DFT results

compound	symmetry	functional	mean distance from the Sb site to its 5 nearest neighbours [Å]
monoclinic CuInSb	P21/m	PBEsol	2.798